First-principles data

half-Heusler YNiBi, (001) in-plane biaxial strain of +1.5%
functional: revPBE
cell volume per atom: 23.5 Å^3/atom

Nb2W2SSe7 [P3m1], pressure: 2 GPa
functional: LDA
cell volume per atom: 19.2 Å^3/atom

Ba2Zr2Ti3O12 [R-3]
functional: PBEsol
cell volume per atom: 12.6 Å^3/atom

Ga2CS [R3m], under uniaxial strain of +1% in the [0001] direction
functional: PBE
cell volume per atom: 16.7 Å^3/atom